hybrid DFT (HSE06) predicts that Ga on Hf's site near the interface of amorphous HfO2 on amorphous InGa3Zn2O8 (1.5 Å into the amorphous HfO2 from interface 2, at a site bonded to 6 O) (remark: one site in one model; a metastable level; includes a wider rearrangement of the stack; this method missed its lab check; includes rebonding) has an energy of the vertical 0 → -1 charge transition level measured from the valence band edge of amorphous InGa3Zn2O8 of 2.91 eV, a Franck-Condon relaxation energy in charge state -1 after the vertical transition from 0 of 1.66 eV and a ΔQ (0/-1) of 16.2 amu^½ Å.